First-principles data

At the DFT (PBEsol) level, SbP$_3$ (space group #146) shows a calculated band-gap energy of 0.5 eV.